rVV10 predicts that a 2D sheet of Ge$_2$HfTe$_8$Ti (space group Cm) (1 monolayer) has an electron affinity of 4.3 eV.
PBE+D3 gives a 2D sheet of HgSe$_2$Sn (space group Cm) (layer count 4) an electron affinity of 4.8 eV.
rev-vdW-DF2 gives a 2D sheet of aluminum monoselenide (space group C2/m) (layer count 2) an electron affinity of 3.7 eV.
HSE06 hybrid DFT predicts that the (0001) surface of stannic oxide (space group P3$_2$21) (d$_{slab}$ = 8.3 Å) has an electron affinity of 5.2 eV. Experiment gives SnO2 (P42/mnm) an electron affinity of 4.9 eV.
HSE06@PBE predicts that a (11-20)-cut slab of Al$_2$Ga$_3$Sb$_5$ (around 9 Å thick, {110} surface in the parent cubic setting, substitutional Bi on the outermost Sb sites) has an electron affinity of 3.5 eV.
r2SCAN meta-GGA gives a 2D sheet of Mo$_2$STe$_3$ (space group Cm) (layer count 2) (remark: doubtful) an electron affinity of 3.7 eV.
rVV10 predicts that a 2D sheet of Ge$_2$SSe (space group Pmc2$_1$) (1 monolayer) has an electron affinity of 3.4 eV.
GGA-PBEsol predicts that the (11-20) surface of Li3As (space group P6/mmm) (6.8 Å film) has an electron affinity of 3.3 eV.
r2SCAN meta-GGA predicts that the (110) surface of half-Heusler NbRuSb (d$_{slab}$ = 10.9 Å) has an electron affinity of 4.1 eV.
HSE06 hybrid DFT gives the (11-20) surface of GaVC2 (space group P63mc) (5.0 Å film) an electron affinity of 3.9 eV.
GGA-PBEsol gives the (100) surface of tetragonal hafnia (d$_{slab}$ = 7.1 Å) an electron affinity of 2.0 eV. Experimentally, HfO2 (phase not stated) has an electron affinity of 2.5 eV.
optB88-vdW gives the (0001) surface of ilmenite LN (d$_{slab}$ = 18.9 Å) an electron affinity of 3.0 eV. Experimentally, LiNbO3 (R3c) has an electron affinity of 1.5 eV.